PBE0-D3(BJ) run on the gas-phase reaction Y(EtCp)3 → Y(EtCp)2 + EtCp (remark: not checked against measurements) finished: bond dissociation enthalpy at 298 K = 379.7 kJ/mol, reaction entropy at 298 K and 1 bar = 214 J/(mol K)
PBE0-D3(BJ) run on gas-phase reaction Hf(NMe2)3(NEt2) → Hf(NMe2)2(NEt2) + NMe2 (remark: not checked against measurements) finished: bond dissociation enthalpy at 298 K = 377.7 kJ/mol, reaction entropy at 298 K and 1 bar = 197 J/(mol K)
ωB97M-V//PBE0-D3(BJ) run on gas-phase reaction AlF3(thf) → AlF3 + THF, thf: tetrahydrofuran (remark: this method missed its lab check) finished: bond dissociation enthalpy at 298 K = 161.2 kJ/mol, Gibbs energy of reaction at 298 K and 1 bar = 117 kJ/mol, Gibbs energy of reaction at 500 K and 1 bar = 85 kJ/mol, Gibbs energy of reaction at 700 K and 1 bar = 55 kJ/mol
PBE0-D3(BJ) run on the gas-phase reaction Sc(OtBu)3 → Sc(OtBu)2 + OtBu (remark: not checked against measurements) finished: bond dissociation enthalpy at 298 K = 460.1 kJ/mol, reaction entropy at 298 K and 1 bar = 162 J/(mol K)
PBE0-D3(BJ) run on gas-phase reaction SeF2 → SeF + F finished: bond dissociation enthalpy at 298 K = 341.3 kJ/mol, reaction entropy at 298 K and 1 bar = 121 J/(mol K)
r2SCAN-D4//PBE0-D3(BJ) run on the gas-phase reaction Mo(C6H6)(CO)3 → Mo(C6H6)(CO)2 + CO (remark: this method missed its lab check) finished: bond dissociation enthalpy at 298 K = 241.8 kJ/mol
PBE0-D3(BJ) run on gas-phase reaction Co(EtCp)2 → Co(EtCp) + EtCp (remark: not checked against measurements; a ground state's spin is unsure) finished: bond dissociation enthalpy at 298 K = 348.1 kJ/mol, reaction entropy at 298 K and 1 bar = 223 J/(mol K)
ωB97M(2)//PBE0-D3(BJ) run on the gas-phase reaction SnMe(NH2)3 → Sn(NH2)3 + Me finished: bond dissociation enthalpy at 298 K = 280.4 kJ/mol